First-principles data

According to PET-MAD-S 1.6 (machine-learned potential), Si1 Zr2 (space group I4/mcm, #140) (+4.5% (001) biaxial strain) has a ΔE vs. the undeformed cell of 56.85 meV per atom and a mean biaxial stress (tension positive) of 10.16 GPa.

According to RPBE, a sheet of HfZrSe3Te (remark: doubtful) has a D(E) averaged from about 0.2 eV below to about 0.2 eV above EF of 0.122 states/eV per atom.

At the Stillinger-Weber (force field) level, ordered Hg₀.₅Cd₀.₅S₀.₅Te₀.₅ (space group P4̄m2, #115) (remark: without LO-TO splitting) shows a highest optical phonon frequency at Γ of 349 cm⁻¹.

At the DFT-LDA level, Cr1 O6 Rb1 V1 (space group Imma, #74) (P = 6 GPa) shows a lattice parameter along the a axis of 6.703 Å, a b-axis lattice constant of 6.779 Å, a lattice constant c of 9.546 Å, a density of 4.355 g cm⁻³, a nearest-neighbor distance averaged over all atoms of 1.904 Å and a d_min(O–first shell) of 1.762 Å.

According to rev-vdW-DF2, ordered WSe₀.₅Te₁.₅ (space group Imm2, #44) has a cell volume per atom of 24.4 Å³ per atom.

According to DFT (PBEsol), In6As5Sb (space group P3m1) (-1.5% biaxial strain in the (11-20) plane) has a ΔE vs. the undeformed cell of 3.932 meV per atom and a mean biaxial stress (tension positive) of -1.497 GPa.

According to PBE+U, F6 K1 Ni1 Sc1 (space group Imma, #74) has a magnetization M of 0.00 μB/atom.

According to PET-OMat-S+D3(BJ) (machine-learned potential), Al1 Ga5 N6 (space group P31m, #157) (+1.5% (0001) biaxial strain, out-of-plane dimension fixed) has a ΔE vs. the undeformed cell of 7.012 meV per atom and a mean biaxial stress (tension positive) of 6.435 GPa.

According to DFT-LDA, Pt5 Rh3 (space group I4/mmm, #139) has a cell volume per atom of 14.2 Å³ per atom.

At the PET-OMat-S+D3(BJ) (machine-learned potential) level, S1 Se1 Zr1 (space group C2/m, #12) (+1.5% strain along the [010] axis, no transverse cell relaxation) (remark: without LO-TO splitting) shows a highest optical phonon frequency at Γ of 310 cm⁻¹.

At the DFT (r2SCAN) level, SrAgCrF6 (space group P-31c) shows a magnetization M of 0.33 μB/atom.

According to DFT (r2SCAN), Ga1 Pb1 Pt6 (space group P4/mmm, #123) (+0.5% (100) biaxial strain) has a lattice constant c of 8.064 Å, a density of 18.59 g cm⁻³, a nearest-neighbor distance averaged over all atoms of 2.757 Å, a d_min(Pb–first shell) of 2.831 Å, a maximum distance from Pb to its first-shell neighbors of 2.946 Å and a strain along the (100) plane normal of -0.663 %.